Simulation summary

Crystal  Functional  Remark  Result
AlN(000-1) covered by NbPtSi  r²SCAN  -  interface energy 2.50 J/m²
a-Sc0.9B0.1O1.5–GaSb interface  r2SCAN with hybrid band edges  a learned potential made the glass; this method failed its lab check  electron barrier 2.213 eV; hole barrier 3.32 eV
crystalline Hf3WN4 on amorphous Al2O3 with 4.5 O/nm² between them  r²SCAN  a learned potential made the glass; this method failed its lab check  effective work function 4.339 eV
6H-SiC(000-1) covered by Na  r²SCAN  -  interface energy 2.11 J/m²
F-43m GaN(110) on Pnma MgB4(101)  r2SCAN+rVV10  -  work of separation 2.51 J/m²; shortest distance across 1.55 Å; interface dipole 1.40 eV
SnSe(111) [Cmcm] deposited on trigonal TiS2(0001)  r2SCAN+rVV10  -  work of separation 0.64 J/m²; shortest distance across 2.75 Å
L12 VRh3(100) deposited on orthorhombic FeSe2(101)  r2SCAN+rVV10  -  shortest distance across 2.43 Å; interface dipole 0.41 eV
tetragonal CuInS2(110) covered by tetragonal CuInSe2(110)  r2SCAN+rVV10 with dielectric-dependent hybrid r2SCAN band edges  this method missed its lab check  conduction offset (film less substrate) -0.19 eV
trigonal CaMg2N2(0001) deposited on orthorhombic MgTe2O5(010)  r2SCAN+rVV10  -  work of separation 1.14 J/m²; shortest distance across 2.03 Å; interface dipole -0.55 eV
orthorhombic Ca2Sn(100) deposited on wolframite NiWO4(010)  r2SCAN+rVV10  -  work of separation 1.38 J/m²; shortest distance across 2.27 Å; interface dipole -1.72 eV
tetragonal MgH2(110) covered by trigonal HfSe2(0001)  r2SCAN+rVV10 with HSE06 band edges  -  valence offset (film less substrate) 1.37 eV; conduction offset (film less substrate) -2.51 eV
Mo3Si on Si(111), with segregated As  r²SCAN  -  interface energy 1.01 J/m²
B2 HoMg(110) deposited on orthorhombic AlInN2(100) [wurtzite (11-20)]  r2SCAN+rVV10  this method failed a lab check: work of separation  work of separation 2.92 J/m²
rhombohedral CaCN2(01-12) deposited on PbFCl-type CaHBr(001)  r2SCAN+rVV10  -  work of separation 0.23 J/m²; shortest distance across 3.26 Å; interface dipole 0.02 eV
HfC(001) (rock salt type) with an Al(111) overlayer  r2SCAN+rVV10  -  work of separation 2.12 J/m²; work of adhesion (at most twice the metal's surface energy) 2.06 J/m²; contact angle 0 degrees; spacing 2.33 Å
vertical In2Se3-oct/SiH heterostructure of monolayers  r2SCAN+rVV10 with HSE06 band edges  unreliable, as it has next to no gap; this method failed a lab check: barrier for holes  hole barrier from the lower sheet into the upper 1.179 eV